* PdP2O6 in #53, at a temperature of 300 K: DFT (r2SCAN) phonon thermal conductivity (κ_ph) 15 W/(m·K), κ_lat without phonon-isotope scattering 16 W/(m·K), lattice thermal conductivity at a grain size of 100 nm 9.3 W/(m·K), thermal diffusivity of the lattice 8.1 mm²/s, heat capacity at constant volume (C_v) 1.89 MJ/(m³ K), heat-capacity-weighted anharmonic phonon linewidth as a percentage of frequency 1.0